DFT results

According to DFT (PBEsol), hexagonal Fe6BSi2 (P-62m, no. 189) (ε_biax = +1.5% in the (0001) plane) has a density of states within about 0.2 eV of the Fermi energy of 0.632 states/eV per atom, a spin polarization P close to the Fermi level of -36.87 %, a max. atomic spin moment ms of 2.148 Bohr magnetons, a ΔE vs. the undeformed cell of 4.751 meV per atom and an average in-plane normal stress (+ tensile, − compressive) of 4.865 GPa.
According to r2SCAN meta-GGA, CaGa4O7 (C2/c) (+0.5% uniaxial strain along [010]) (remark: doubtful) has a harmonic mean of the directional hole effective masses of 1.823 m₀.
According to r2SCAN meta-GGA, rhombohedral Sc4RuAu2Ga (R-3m, no. 166) has a bulk modulus B0 of 115 GPa.
According to DFT (PBEsol), In2BNP2 (Cm) has a density of states within about 0.2 eV of the Fermi energy of 0.064 states/eV per atom.
At the r2SCAN meta-GGA level, monoclinic Sn3Se4 (C2/m, no. 12) shows a shortest Se nearest-neighbour distance of 2.773 Å and a longest Se bond length in the first coordination shell of 3.027 Å.
At the SevenNet-l3i5 (machine-learned potential) level, orthorhombic Ni2CuAl5 (Imm2, no. 44) shows a bulk modulus B0 of 118 GPa.
According to PET-OMat-S (machine-learned potential), tetragonal Ba5Mn5O13 (P4/m, no. 83) has a C44 of 75.14 GPa, a Poisson's ratio (Voigt–Reuss–Hill average) of 0.259, a longitudinal sound velocity vl (polycrystalline) of 5.484 km s⁻¹, a polycrystalline transverse sound velocity of 3.128 km s⁻¹ and a Debye temperature (elastic) of 425.0 K.
At the SCAN+rVV10 level, tetragonal Sc4BAs2 (I4/mmm, no. 139) (lattice fixed to that of Sc4BSb2) shows a density of states within about 0.2 eV of the Fermi energy of 0.693 states/eV per atom.
At the r2SCAN+D3(BJ) level, monoclinic Bi4Sb2Se9 (Cm, no. 8) shows a mean atomic volume of 28 Å3/atom.
At the DFT (PBEsol) level, Zr4NiIn (P4/mcc) (at 6 GPa) shows a mean atomic volume of 19 Å3/atom.
At the HSE06 hybrid DFT level, cubic Ir3CuN (Pm-3m, no. 221) shows a bulk modulus B0 of 292 GPa.
At the PET-OMat-S (machine-learned potential) level, rhombohedral BiTiF6 (R-3, no. 148) (uniaxial strain ε = +0.75% along [0001]) (remark: doubtful: it relaxed to a cell whose proportions differ from the given one's by over 8%) shows a mean atomic volume of 18 Å3/atom.
According to HSE06 hybrid DFT, tetragonal Ru2N (I41/amd, no. 141) has a density of states within about 0.2 eV of the Fermi energy of 0.814 states/eV per atom.
According to TPSS, tetragonal Ti2Mo2Ru (I4/mmm, no. 139) has a calculated electronic band gap of 0.0 eV.
At the EAM (force field) level, tetragonal MoCo2Ni (I-4m2, no. 119) (remark: without LO-TO splitting) shows an ω_max(Γ) of 284 1/cm.
According to HSE06 hybrid DFT, monoclinic CoNi2Ag3Pt6 (Pm, no. 6) (remark: doubtful: it includes the strain energy of another functional's geometry) has an enthalpy of formation of -0.1 eV per atom.
According to HISS, K2PuCl6 (P-3m1) has a harmonic mean of the directional hole effective masses of 3.021 m₀ and a max. atomic spin moment ms of 3.929 Bohr magnetons.
According to DFT (PBEsol), chalcopyrite ZnSnP2 (I-42d) (+3% biaxial strain in the (110) plane) has a mean atomic volume of 23 Å3/atom.
According to r2SCAN meta-GGA, cubic Hf4NiPd7Sn4 (P-43m, no. 215) has a mean atomic volume of 17 Å3/atom.
At the r2SCAN meta-GGA level, MoCrSb4 (Cm) (+2.4% biaxial strain in the (001) plane, other dimensions held) shows a density of states within about 0.4 eV of the Fermi energy of 0.444 states/eV per atom, a max. atomic spin moment ms of 3.307 Bohr magnetons, a ΔE vs. the undeformed cell of 14.16 meV per atom and an average in-plane normal stress (+ tensile, − compressive) of 4.017 GPa.
According to PET-OMat-S (machine-learned potential), orthorhombic ordered Ta0.6Nb0.4C (Immm, no. 71) has a bulk modulus B0 of 304 GPa.
At the r2SCAN meta-GGA level, Ag2SnS2Te (Cmc21) (+1% uniaxial strain along [100]) shows a calculated electronic band gap of 0.5 eV.
According to r2SCAN meta-GGA, cubic TiAg2Al (Fm-3m, no. 225) (lattice fixed to that of TiCu2Al) has a C44 of 157.3 GPa and a Poisson's ratio (Voigt–Reuss–Hill average) of 0.403.
According to v2-sregTM, tetragonal CrSn2O6 (P42/mnm, no. 136) (under uniaxial strain of -2.4% in the [110] direction, other dimensions fixed) has a magnetic moment of 0.2 μB/atom.
At the r2SCAN meta-GGA level, rhombohedral AuSn4Sb (R-3m, no. 166) shows a calculated electronic band gap of 0.0 eV.
At the SevenNet-0 (machine-learned potential) level, HfTa3Nb3C7 (R3m) shows a mean atomic volume of 12 Å3/atom.
At the HSE06 hybrid DFT level, monoclinic MgSrO4 (C2/m, no. 12) (at p = 12 GPa) shows an average electron effective mass of 0.74 m₀.
At the HSE06 hybrid DFT level, orthorhombic Mo2NiPt (Pmm2, no. 25) (at p = 4 GPa) shows a calculated electronic band gap of 0.0 eV.
According to r2SCAN meta-GGA, monoclinic SnS2 (P21/c, no. 14) has a harmonic mean of the directional hole effective masses of 0.786 m₀.
At the DFT (PBEsol) level, tetragonal YUO4 (P4/mmm, no. 123) (ε_biax = +0.8% in the (001) plane) shows a mean atomic volume of 12 Å3/atom.
At the DFT-LDA level, orthorhombic C7BrF4N (Pna21, no. 33) (at p = 3 GPa) shows a harmonic mean of the directional hole effective masses of 2.625 m₀.
At the r2SCAN meta-GGA level, orthorhombic Co3NiCu2 (Amm2, no. 38) (remark: doubtful: it includes the strain energy of another functional's geometry) shows an enthalpy of formation of 0.1 eV per atom.